First-principles data

At the r2SCAN+rVV10 level, the removal of one surface atom as SiCl2(g) on originally adsorbate-free Si(111) in the (2×2) adatom/rest-atom reconstruction, with 3.9 Cl nm⁻² added by adsorption (1.53 nm^2 surface supercell) (remark: not checked against measurements; an upper bound) shows a ΔE$_{removal}$ at the most favorable site found, with any ligands drawn from the surface of 4.12 eV.